DFT results

KMnO8S2 (C2/m) by HSE06 => theoretical band gap 3.00 eV
Cu2PdSiSr (Imm2) by HSE06 => theoretical band gap 0.00 eV
Ge3PrRh (I4mm) by r2SCAN (remark: 4f levels left out) => theoretical band gap 0.00 eV
Ag2CdGeO4 (I-4) by HSE06 => theoretical band gap 0.84 eV